With DFT (PBE), we obtain for YHF [F-43m] (on the lattice of ScHF) (remark: without LO-TO splitting) a highest optical phonon frequency at Γ of 1154 cm⁻¹.